Simulation summary

- beta-Si3N4, indium incorporated on the silicon sublattice (InSi), -1 charge state, excluding phonon scattering by free carriers, isotropic average: PBEsol (partly with r²SCAN force constants) + T-matrix and Boltzmann transport (remark: the same calculation in r2SCAN missed its lab check on dopants that give free carriers; the defect's scattering is probably a little low; may not be converged in the phonon mesh; rough, as it's largely extrapolated to long waves; this method makes the pure crystal's conductivity far too high) lattice thermal conductivity at 300 K for a defect concentration of 1 × 10²¹ cm⁻³ 17.8 W/(m·K)
- gas-phase ligand exchange between RhCl(PF3)2 and AlI3 to form RhI(PF3)2 and AlClI2: ωB97X-D3(BJ) bond length r(Rh–Cl) (reactant 1, reacting bond) 2.26 Å, Mayer's bond order for the reacting rhodium-chlorine bond in the first-listed reactant 0.86, Hirshfeld partial charge on the Rh atom of the first reactant 0.13 e, bond distance d(Al–I) (reactant 2, reacting bond) 2.43 Å, Mayer bond order (MBO) of the reactive Al–I bond in the second reactant 1.29, Al Hirshfeld charge (reactant 2) 0.35 e
- splitting of BeS(g) into atomic beryllium and atomic sulfur: CCSD(T)//ωB97X-D3(BJ) (remark: not checked against measurements) ΔE_diss(0 K) 3.17 eV
- Ga-doped wurtzite Al0.75Sc0.25N with Ga on 25% of cation sites, stress-free, Al24Sc12Ga12N48 SQS supercell, one configuration: r²SCAN+rVV10 volumetric mass density 4.061 g/cm3, effective polar optical phonon frequency in the plane normal to c 596 cm^-1, effective polar phonon frequency along c 509 cm^-1